Calculated properties

Q: What does r2SCAN+rVV10 give for rock-salt MgO with 1 Sc for Mg and 1 N for O in 16 formula units (lowest arrangement found, stress-free, space group I4mm, pseudocubic axes a ≤ b ≤ c) (remark: not checked against measurements; includes local shifts around the defects)?
A: The mean polar displacement of Mg along a is 0.000 Å, the mean polar displacement of Mg along b is 0.000 Å, the mean polar displacement of Mg along c is 0.004 Å and the ionic polarization from formal charges is 2.2 μC/cm².